First-principles data

Q: What does DFT-PBEsol give for L10 NiCu [P4/mmm, No. 123] (-1.6% biaxial strain parallel to (001))?
A: The strain along the (001) plane normal is 2.120 %.

Q: What does DFT-PBEsol give for TiVFe<sub>2</sub> [P4/mmm, No. 123] (+1% biaxial strain parallel to (001))?
A: The strain along the (001) plane normal is -1.003 %.

Q: What does DFT-r2SCAN give for defect chalcopyrite CdGa<sub>2</sub>Se<sub>4</sub> [I-4, No. 82] (-1% biaxial strain parallel to (001))?
A: The strain along the (001) plane normal is 1.195 %.

Q: What does DFT-PBEsol give for LiBGeO4 [I-4] (-1.2% biaxial strain in the (001) plane)?
A: The strain along the (001) plane normal is 1.234 %.

Task: estimate the DFT-PBEsol result for Li<sub>4</sub>Ti<sub>2</sub>SiGeO<sub>10</sub> [P-4m2, No. 115] (+1.2% biaxial strain parallel to (001)).
Answer: strain along the (001) plane normal -1.876 %

Task: estimate the DFT-r2SCAN result for tetragonal CaTiO<sub>3</sub> perovskite (-2.4% biaxial strain parallel to (001)).
Answer: strain along the (001) plane normal 1.629 %

Task: estimate the DFT-PBE result for tetragonal BaTiO<sub>3</sub> (-3.6% biaxial strain parallel to (001)).
Answer: strain along the (001) plane normal 11.41 %

Task: estimate the DFT-PBEsol result for CdIn2Se4 [I-42m] (-2.4% biaxial strain in the (001) plane).
Answer: strain along the (001) plane normal 2.696 %

Q: What does DFT-PBEsol give for Hf<sub>2</sub>ZrNbO<sub>8</sub> [P-4m2, No. 115] (+1.2% biaxial strain parallel to (001))?
A: The strain along the (001) plane normal is -0.514 %.

Q: What does DFT-PBEsol give for WTiO<sub>4</sub> [P-42<sub>1</sub>m, No. 113] (+4.5% biaxial strain parallel to (001))?
A: The strain along the (001) plane normal is -3.705 %.

Task: estimate the DFT-PBEsol result for Fe<sub>4</sub>RhCo<sub>3</sub> [P4/mmm, No. 123] (-3.6% biaxial strain parallel to (001)).
Answer: strain along the (001) plane normal 5.751 %

Q: What does DFT-PBEsol give for NbP [I4<sub>1</sub>md, No. 109] (+1% biaxial strain parallel to (001))?
A: The strain along the (001) plane normal is -0.987 %.

Task: estimate the DFT-PBE result for Pd5InAs [P4/mmm] (+2% biaxial strain in the (001) plane).
Answer: strain along the (001) plane normal -1.993 %

Q: What does DFT-PBEsol give for NbNiAl<sub>2</sub> [I-4m2, No. 119] (+3% biaxial strain parallel to (001))?
A: The strain along the (001) plane normal is -3.472 %.

Q: What does DFT-PBE give for Mn<sub>6</sub>FeNi<sub>7</sub> [P4/mmm, No. 123] (-1.5% biaxial strain parallel to (001))?
A: The strain along the (001) plane normal is 3.167 %.

Q: What does DFT (LDA) give for defect chalcopyrite ZnIn<sub>2</sub>Te<sub>4</sub> (-1% biaxial strain parallel to (001))?
A: The strain along the (001) plane normal is 1.006 %.

Q: What does DFT-PBEsol give for Mn<sub>3</sub>GaN [P4/mmm, No. 123] (+1.5% biaxial strain parallel to (001)) (remark: not the ground state)?
A: The strain along the (001) plane normal is -0.663 %.

Q: What does DFT-PBEsol give for SmRuSi [P4/nmm, No. 129] (+0.8% biaxial strain parallel to (001))?
A: The strain along the (001) plane normal is -0.731 %.

Q: What does DFT-r2SCAN give for CaCu<sub>2</sub>O<sub>4</sub> [I4<sub>1</sub>/a, No. 88] (-4.5% biaxial strain parallel to (001))?
A: The strain along the (001) plane normal is 2.379 %.

Task: estimate the DFT-PBEsol result for rutile GeO<sub>2</sub> [P4<sub>2</sub>/mnm, No. 136] (-1.2% biaxial strain parallel to (001)).
Answer: strain along the (001) plane normal 0.795 %

Task: estimate the DFT-PBE result for CoNiSi<sub>4</sub> [P4/mmm, No. 123] (+1% biaxial strain parallel to (001)).
Answer: strain along the (001) plane normal -1.115 %

Task: estimate the DFT-PBEsol result for InGa4As2Sb3 [I-4m2] (+0.8% biaxial strain in the (001) plane).
Answer: strain along the (001) plane normal -0.778 %

Q: What does DFT-r2SCAN give for RbCdSb [P4/nmm] (-1.2% biaxial strain in the (001) plane)?
A: The strain along the (001) plane normal is 1.019 %.

Task: estimate the DFT-r2SCAN result for Pd<sub>4</sub>Se [P-42<sub>1</sub>c, No. 114] (-0.5% biaxial strain parallel to (001)).
Answer: strain along the (001) plane normal 0.744 %

Task: estimate the DFT-PBEsol result for Ca<sub>2</sub>CoAg [P4/mmm, No. 123] (+1% biaxial strain parallel to (001)).
Answer: strain along the (001) plane normal -1.298 %

Q: What does DFT-PBE give for LiScCoH5 [P4/nmm] (+3% biaxial strain in the (001) plane)?
A: The strain along the (001) plane normal is -1.195 %.

Task: estimate the rev-vdW-DF2 result for CuSn3O4 [P4mm] (+2% biaxial strain in the (001) plane).
Answer: strain along the (001) plane normal -2.348 %

Q: What does DFT-PBEsol give for Cs<sub>2</sub>CrCl<sub>4</sub> [I4/mmm, No. 139] (-1% biaxial strain parallel to (001))?
A: The strain along the (001) plane normal is 0.578 %.

Q: What does DFT-PBE give for T′-Pr<sub>2</sub>CuO<sub>4</sub> (+0.8% biaxial strain parallel to (001))?
A: The strain along the (001) plane normal is -0.422 %.

Q: What does DFT-r2SCAN give for Hf3Nb2O10 [I4/mmm] (-2.4% biaxial strain in the (001) plane)?
A: The strain along the (001) plane normal is 1.336 %.

Task: estimate the DFT-PBEsol result for Cd<sub>2</sub>SeTe [P-4m2, No. 115] (+2% biaxial strain parallel to (001)).
Answer: strain along the (001) plane normal -2.910 %

Task: estimate the PBE+D3(BJ) result for WSe<sub>3</sub> [P-42<sub>1</sub>m, No. 113] (+1.6% biaxial strain parallel to (001)).
Answer: strain along the (001) plane normal -0.594 %